[DFT-HSE06] Al4CuPdY2 (Amm2, orthorhombic), Ni atom occupying a Cu lattice site, 1 in 4: energy of substitution = -0.7 eV
[PET-OMat-S (machine-learned potential)] In2NiTe4 (I-4, tetragonal), I atom occupying a Te lattice site, 1 in 20: energy of substitution = -0.3 eV
[DFT-HSE06] rock-salt tantalum carbide, In atom occupying a Ta lattice site, 1 in 27: energy of substitution = 5.1 eV
[DFT (LDA)] zinc metagermanate (Pnma, orthorhombic), Pd atom occupying a Ge lattice site, 1 in 8 (remark: doubtful: it includes the strain energy of another functional's geometry): energy of substitution = 3.7 eV
[MACE-MPA-0 (machine-learned potential)] HgS6Zn5 (P3m1, trigonal), Cl atom occupying a S lattice site (site 5 of 6), 1 in 24: energy of substitution = 0.0 eV
[DFT-PBEsol] ordered CdS0.2Te0.8 (Cm, monoclinic), Se atom occupying a Te lattice site (site 2 of 4), 1 in 12: energy of substitution = -0.4 eV
[PET-OMat-S (machine-learned potential)] CuAl7 (P4/mmm), Li substituting for Cu, 1 in 4: energy of substitution = -0.1 eV
[DFT-r2SCAN] Ge2MoSi2W (Amm2, orthorhombic), Zr atom occupying a W lattice site, 1 in 6: energy of substitution = -0.2 eV
[DFT-r2SCAN] AlAs3In3P (Pm, monoclinic), Cd atom occupying an Al lattice site, 1 in 4: energy of substitution = 1.4 eV
[DFT-PBEsol] WAlO4 (C2/m), Re substituting for W, 1 in 6 (remark: doubtful: two programs disagree under PBEsol): energy of substitution = 1.9 eV
[BEEF-vdW] MgZr2 (C2/m), Hf substituting for Zr, 1 in 24 (remark: doubtful: it includes the strain energy of another functional's geometry): energy of substitution = 0.0 eV
[r2SCAN+D3(BJ)] FHK2 (P4/mmm, tetragonal), Sr atom occupying a K lattice site (next to 4 F and 2 H), 1 in 16: energy of substitution = 1.0 eV
[rev-vdW-DF2] 2H-tantalum disulfide (P63/mmc, hexagonal), La atom occupying a Ta lattice site, 1 in 8 (remark: doubtful: it includes the strain energy of another functional's geometry): energy of substitution = 1.6 eV
[rev-vdW-DF2] MoNbSe2Te2 (P-6m2, hexagonal), Ta atom occupying a Nb lattice site, 1 in 4 (remark: doubtful: the cells may differ in a second way, such as a distortion that only some of them made, so their differences needn't come from the stated change): energy of substitution = 0.2 eV
[DFT-PBEsol] wolframite-type scandium tantalate, Sn atom occupying a Sc lattice site, 1 in 4: energy of substitution = 6.4 eV
[DFT-r2SCAN] alpha′-Ag3In (Pm-3m, cubic), Cr atom occupying an Ag lattice site, 1 in 24: energy of substitution = 0.5 eV
[vdW-DF-cx] anti-bixbyite zinc nitride, Li atom occupying a Zn lattice site, 1 in 24 (remark: doubtful: it includes the strain energy of another functional's geometry): energy of substitution = -0.5 eV
[DFT-PBEsol] Ni2Si2Zr (I4/mmm, tetragonal), Ru atom occupying a Si lattice site, 1 in 10: energy of substitution = 2.9 eV
[r2SCAN+rVV10] γ′-Co3Ta, Ca atom occupying a Ta lattice site, 1 in 8: energy of substitution = 3.9 eV
[DFT-r2SCAN] Sc5GaN6 (Pmmm), O substituting for N (site 2 of 4), 1 in 24: energy of substitution = -3.0 eV
[SOGGA] NbCrN (P4/nmm), Pb substituting for Nb, 1 in 8 (remark: doubtful: it includes the strain energy of another functional's geometry): energy of substitution = 6.6 eV
[DFT-r2SCAN] L12 Ni3Pt (Pm-3m, cubic), Mg atom occupying a Pt lattice site, 1 in 8: energy of substitution = 0.2 eV
[DFT-HSE06] Au4Mg3Sn (Im-3m, cubic), Ga atom occupying a Sn lattice site, 1 in 4: energy of substitution = -0.5 eV
[r2SCAN+SOC] BaScP2O8 (P-3m1), Sb substituting for P, 1 in 6 (remark: doubtful: it includes the strain energy of another functional's geometry): energy of substitution = 5.8 eV